DFT results

monoclinic CuHfPZr (space group P2_1/m)
functional: GGA-PBE
average Cu-site bond length (2 nearest neighbors): 2.354 Å